At the r²SCAN+D3(BJ)-ATM level, the (001) surface of BaTiO3 (space group C2/m) (12.1 Å film) shows a valence band maximum below the vacuum level of 6.4 eV. According to HSE06, the (11-20) surface plane of O3 Pb1 Sn1 (space group R-3c) (8.7 Å slab) has a valence band maximum below the vacuum level of 6.2 eV.